Calculated properties

EV93 gives rhombohedral SbGaF6 (space group #148) an average high-frequency dielectric constant of 2.709, a n∞ (orientational average) of 1.646 and a birefringence Δn (ne − no) of 0.024. PBEsol predicts that Fr2KYI6 (space group Fm-3m) has an average high-frequency dielectric constant of 3.464, a n∞ (orientational average) of 1.861 and a birefringence Δn (ne − no) of 0.000. SOGGA predicts that rhombohedral TiPbSc2O6 (space group #146) has an average high-frequency dielectric constant of 6.241, a n∞ (orientational average) of 2.498 and a birefringence Δn (ne − no) of -0.087. PBEsol predicts that tetragonal RuCs2O2Cl4 (space group #139) has an average high-frequency dielectric constant of 2.976 and a n∞ (orientational average) of 1.725. PBEsol gives orthorhombic Fr2SeS2 (space group #36) (remark: doubtful) an average high-frequency dielectric constant of 4.888 and a n∞ (orientational average) of 2.211. r²SCAN+D3(BJ) gives BaSc2HfO6 (space group R3) an average high-frequency dielectric constant of 4.282, a n∞ (orientational average) of 2.069 and a birefringence Δn (ne − no) of -0.064. LDA gives trigonal ZrGe2O6 (space group #162) (+4.5% shear strain between [11-20] and [0001]) an average high-frequency dielectric constant of 4.613 and a n∞ (orientational average) of 2.148. r2SCAN predicts that tetragonal CdCN2 (cadmium carbodiimide) (space group #122) (on the lattice of ZnCN2) (remark: doubtful: a control may not isolate what it is meant to, or may not be quite as described) has an average high-frequency dielectric constant of 4.005.